Simulation summary

Within GGA-PBEsol, Au8Ba2Bi3P [Pm] is found to have a mean distance from the P site to its 10 nearest neighbours of 3.001 Å.